DFT results

Task: estimate the DFT-PBE result for the (11-20) surface of InGaPSb [R3m] (6.4 Å film).
Answer: electron affinity 4.65 eV

Task: estimate the PBE+D3(BJ) result for ordered AlP0.75As0.25 (010) [Cm] (slab thickness = 5.9 Å).
Answer: electron affinity 5.01 eV

Q: What does DFT (r2SCAN) give for ordered Mg0.75Zn0.25O (11-20) [R-3m] (slab thickness = 6.0 Å)?
A: The electron affinity is 2.94 eV.

Q: What does rev-vdW-DF2 give for a free-standing 2D crystal of boron nitride [P-6m2] (1L)?
A: The electron affinity is 1.60 eV.
As measured, BN (cubic, F-43m) has an electron affinity of -0.3 eV.

Q: What does DFT-PBE give for hexagonal-diamond germanium (10-10) (hydrogen-terminated film, 10.4 Å thick)?
A: The electron affinity is 3.58 eV.

Q: What does DFT (r2SCAN) give for a free-standing 2D crystal of AlIn5Te3Se3 (remark: doubtful)?
A: The electron affinity is 3.90 eV.

Q: What does DFT-PBE give for ordered InP0.5As0.5 (110) [I-42d] (slab thickness = 6.4 Å)?
A: The electron affinity is 4.42 eV.

Task: estimate the PBE+D3 result for a sheet of InGaSe2 [P3m1] (1 layer) (remark: doubtful).
Answer: electron affinity 4.25 eV

Task: estimate the DFT-PBEsol result for ThCr2Si2-type BaZn2As2 (101) (slab thickness = 3.9 Å).
Answer: electron affinity 3.41 eV

Q: What does HSE06@PBE give for a (010) slab of strontium arsenide (Sr3As4) [Fdd2] (slab thickness = 8.9 Å)?
A: The electron affinity is 2.38 eV.

Task: estimate the DFT (LDA) result for ordered Sn0.5Ge0.5 (0001) [R-3m] (hydrogen-terminated film, 21.2 Å thick).
Answer: electron affinity 4.62 eV

Task: estimate the rSCAN result for cubic aluminum phosphide (110) (slab thickness = 7.7 Å).
Answer: electron affinity 4.39 eV

Q: What does PBE+D3(BJ) give for a free-standing 2D crystal of SiV2MoO10 [P-4] (2-layer slab)?
A: The electron affinity is 6.46 eV.

Q: What does r²SCAN+rVV10 give for a (11-20) thin film of lithium thiogallate (roughly 8 angstroms thick, using the ordered phase's crystallographic axes, outermost sulfur atoms replaced by tellurium)?
A: The electron affinity is 3.97 eV.

Task: estimate the DFT (r2SCAN) result for the (11-20) surface of α-GeTe [R3m] (8.3 Å film).
Answer: electron affinity 4.01 eV
Experimentally, GeTe (R3m) has an electron affinity of 4.2 eV (2e+20 carriers per cm³, from Al-Al2O3-GeTe junction, tunnelling).

Task: estimate the DFT-PBE result for ordered CdSe0.4Te0.6 (010) [Cm] (slab thickness = 6.9 Å).
Answer: electron affinity 3.99 eV

Q: What does DFT (r2SCAN) give for GaAlPAs (11-20) [P3m1] (slab thickness = 7.9 Å)?
A: The electron affinity is 3.69 eV.

Task: estimate the DFT-PBE result for the (10-10) surface of 2H-GaCuO2 [P63/mmc] (13.1 Å film).
Answer: electron affinity 4.52 eV

Q: What does DFT-PBEsol give for a free-standing 2D crystal of Si3H?
A: The electron affinity is 3.82 eV.

Q: What does HSEsol give for a free-standing 2D crystal of ordered InSe0.5S0.5 [P-3m1] (3-layer slab) (remark: doubtful)?
A: The electron affinity is 4.65 eV.

Q: What does DFT (r2SCAN) give for ordered Mg0.25Zn0.75O (11-20) [P3m1] (slab thickness = 6.5 Å)?
A: The electron affinity is 3.86 eV.

Task: estimate the DFT-PBE result for a free-standing 2D crystal of GST124 (remark: doubtful).
Answer: electron affinity 4.26 eV

Q: What does r²SCAN+D3(BJ) give for a sheet of alpha-PtO2 [P-3m1] (2 layers)?
A: The electron affinity is 5.46 eV.

Task: estimate the PBE+D3(BJ) result for a free-standing 2D crystal of Janus PtSSe (1L) (remark: doubtful).
Answer: electron affinity 4.79 eV

Q: What does PW91 give for B1 scandium nitride (001) (slab thickness = 4.5 Å)?
A: The electron affinity is 2.62 eV.

Task: estimate the PW91 result for NaCl-type thallium bromide (110) (slab thickness = 9.3 Å).
Answer: electron affinity 2.69 eV

Q: What does DFT (r2SCAN) give for a free-standing 2D crystal of ZrSSe [P6_3mc] (1L) (remark: doubtful)?
A: The electron affinity is 5.61 eV.

Task: estimate the HSE03 result for a free-standing 2D crystal of WMoSe3Te (remark: doubtful).
Answer: electron affinity 3.92 eV

Q: What does HSE06@PBE give for LiSbSe2 (010) [P2_1/m] (slab thickness = 14.4 Å)?
A: The electron affinity is 4.48 eV.

Q: What does DFT-PBEsol give for a (110) thin film of potassium chloride (thickness ~8 Å, Rb replacing the outermost K atoms)?
A: The electron affinity is 1.18 eV.

Q: What does PBE+D3(BJ) give for a free-standing 2D crystal of Sb2STe2 [R3m] (1L) (remark: doubtful)?
A: The electron affinity is 3.94 eV.

Task: estimate the r²SCAN+D4 result for CuPt-ordered In0.5Ga0.5As (11-20) [R3m] (slab thickness = 10.4 Å).
Answer: electron affinity 4.02 eV